Zn3TeSe2 in Cc, point defect V(Te), growth conditions giving the lowest defect formation energy
functional: r2SCAN+rVV10 with HSE06 band edges
formation energy with the Fermi level at midgap: 2.38 eV